Calculated properties

| Crystal | Space group | Case | Functional | Remark | Result |
|---|---|---|---|---|---|
| cubic O<sub>3</sub>Y<sub>2</sub> | Ia-3, no. 206 | complex formed by Zr incorporated on the Y sublattice and Zr incorporated on the Y sublattice, charge -1, spin 1/2, on the Y site with 6 O at a mean 2.28 Å and the Y site with 6 O at a mean 2.28 Å, about C1 symmetry, nucleus: O with 4 Y at 2.23 to 2.31 Å, 4.07 Å from the atom with the most spin | r²SCAN on HSE06 geometries | - | C<sub>Q</sub>(¹⁷O) -0.90 MHz; spin density integrated over the atom's Voronoi cell 0.039 electrons |
| Si dangling bond back-bonded to two O atoms and one Si atom near the SiO<sub>2</sub>/Si<sub>0.75</sub>Ge<sub>0.25</sub>(110) interface (Si<sub>0.75</sub>Ge<sub>0.25</sub> strained to Si) | - | 1.4 Å into the amorphous SiO2 from interface 1, total charge 0, reaction: Si-H + NH3 → Si-NH2 + H2 | RPBE + transition-state theory with a kT/h prefactor | one path at one site in one model; an end point may not be fully relaxed; more than one step, with one saddle converged; not checked against measurements | log10 of the ZPE-corrected forward rate constant in s⁻¹ at 125 °C 3.4; log10 of the ZPE-corrected forward rate constant in s⁻¹ at 400 °C 7.5; log10 k_−1 (k_−1 in s⁻¹, reverse step, ZPE-corrected) at 125 °C 1.4; log10 k_−1 (k_−1 in s⁻¹, reverse step, ZPE-corrected) at 400 °C 6.3 |
| amorphous phase of In-Ga-Zn-O with 5:1:3 cation stoichiometry | - | O atom (bonded to 2 In and 2 Zn; 3.07 Å from the defect) at an O vacancy holding one H (charge +1; as H on metal; the missing O was bonded to 3 In and 1 Zn; nearest metals Zn at 1.9 Å, In at 2.1 Å, In at 2.2 Å, In at 2.8 Å and Zn at 3.0 Å) | r²SCAN | not checked against measurements; a learned potential made the glass; without the cell's charged background, about 0.2 eV higher per unit of positive charge; with the core hole its sign may differ | O 1s binding energy shift without final-state effects, relative to the O average in the defect-free film 0.11 eV; initial-state O 1s core-level binding energy shift relative to the same atom in the defect-free structure 0.03 eV |
| interstitial Ir in a bond-switching model of normal-density amorphous SiO<sub>2</sub> | - | total cell charge +1, mean over cells of the lowest-energy site | r²SCAN | the glass is a bond-switching model | electrons lost by Ir according to Bader charge analysis 0.42 e; total magnetisation 1 Bohr magnetons |
| zircon-type HfO<sub>4</sub>Si | - | complex formed by F incorporated on the O sublattice and the O vacancy, charge -1, Cs symmetry, atom: the defect's F, with 2 Hf, 1 O and 1 Si as neighbours | r²SCAN | - | highest single-atom vibrational wavenumber with all other atoms frozen 452 cm-1; single-atom vibrational frequency along the axis of intermediate stiffness with all other atoms frozen 348 cm-1; Einstein wavenumber along the softest principal axis (all other atoms fixed) 184 cm-1 |
| surface reaction Al(CH<sub>3</sub>CH(CH<sub>2</sub>)CH<sub>3</sub>)3Cl(ads) → Al(CH<sub>3</sub>CH(CH<sub>2</sub>)CH<sub>3</sub>)3(ads) + Cl(ads) on NiAl(100) with Al termination | - | - | harmonic transition-state theory on RPBE//rev-vdW-DF2 | no saddle was found on the path | log₁₀ of the forward rate constant k<sub>f</sub> (s⁻¹) at 200 °C 11.9; log₁₀ of the forward rate constant k<sub>f</sub> (s⁻¹) at 300 °C 12.4; log₁₀ of the forward rate constant k<sub>f</sub> (s⁻¹) at 400 °C 12.7; log10 of the reverse rate constant in s⁻¹ at 300 °C, per site at unit coverages 11.5 |
| non-crystalline In-Ga oxide of metal composition In:Ga = 2:1 | - | O atom (neighbours Ga at 2.08 Å (which has 5 O), In at 2.14 Å (6 O), In at 2.19 Å (6 O), In at 2.22 Å (6 O)), melt-quench model no. 6, without defects, 1 eV smearing, energy calibration from the experimental ZnO peak position | r²SCAN with half a core hole | such values missed their lab check; a learned potential made the glass | rising-edge energy at 0.25 Mb in the O K-edge absorption spectrum 531.78 eV; O K-edge XAS centroid (528–548 eV) 538.54 eV; location of the 1st of 3 maxima in the O K-edge absorption cross-section 533.6 eV; energy position of oxygen K-edge XANES peak 2 of 3 538.6 eV; hν at O K-edge XAS peak 3 of 3 546.0 eV |
| In on Al's site near the interface of amorphous Al2O3 on amorphous InGa3Zn2O8 | - | 2.3 Å into the amorphous Al2O3 from interface 2, at a site bonded to 4 O | HSE06 | one site in one model; shallow levels aren't counted | stable charge state at the VBM of amorphous InGa<sub>3</sub>Zn<sub>2</sub>O<sub>8</sub> 2 e; equilibrium defect charge in the n-type limit, E<sub>F</sub> = E<sub>C</sub> of amorphous InGa<sub>3</sub>Zn<sub>2</sub>O<sub>8</sub> 0.00 e |